First-principles data

## cubic InTe (Fm-3m, #225), In-site Lu, 1 in 16
PBEsol+D3(BJ) results
density of states within about 0.4 eV of the Fermi level: 0.447 states/eV per atom

## trigonal Cr4TiSe8 (P-3m1, #164), Se-site Te (4-fold site), 1 in 16
GGA-PBEsol results
density of states within about 0.4 eV of the Fermi level: 0.475 states/eV per atom
spin polarisation near the Fermi level: 42.11 %
net spin moment of the cell: 21.45 μB
largest spin moment on one atom: 2.709 μB

## cubic ScPt7 (Fm-3m, #225), Pt-site Pd (next to 10 Pt and 2 Sc), 1 in 28
rev-vdW-DF2 results
density of states within about 0.4 eV of the Fermi level: 0.960 states/eV per atom

## rhombohedral MgHf2C (R-3m, #166), C-site N, 1 in 13
r²SCAN results
density of states within about 0.4 eV of the Fermi level: 0.419 states/eV per atom

## orthorhombic Ca3Mg2Al (Cmmm, #65), neutral Ca monovacancy (next to 3 Al, 6 Ca and 5 Mg), 36-atom cell
HSE results
density of states within about 0.4 eV of the Fermi level: 0.590 states/eV per atom

## V6Ga2CN (C2/m)
r²SCAN results
density of states within about 0.4 eV of the Fermi level: 0.682 states/eV per atom
energy of mixing from V3GaC and V3GaN in the Cmcm structure: -2.133 meV/atom

## tetragonal Sc2CoPt3Si4 (P-4m2, #115), Si-site Ga (site 3 of 3), 1 in 16
HSE results
density of states within about 0.4 eV of the Fermi level: 0.328 states/eV per atom

## tetragonal HfTiInAl (P4mm, #99)
r²SCAN results
density of states within about 0.4 eV of the Fermi level: 0.696 states/eV per atom

## tetragonal Ag2Cu3 (P42/m, #84), neutral Cu monovacancy (next to 4 Ag and 8 Cu), 30-atom cell
r²SCAN results
density of states within about 0.4 eV of the Fermi level: 0.281 states/eV per atom

## TiCu6Al6 (C2/m), neutral Al-on-Cu antisite (site 2 of 2), 26-atom cell
r²SCAN results
density of states within about 0.4 eV of the Fermi level: 0.291 states/eV per atom

## tetragonal SrCa6Mg2 (P4/mmm, #123), neutral Sr monovacancy, 36-atom cell
r²SCAN results
density of states within about 0.4 eV of the Fermi level: 1.034 states/eV per atom

## trigonal Ba2Sr7 (P-3m1, #164), neutral Ba self-interstitial, 36-atom cell
GGA-PBEsol results
density of states within about 0.4 eV of the Fermi level: 1.364 states/eV per atom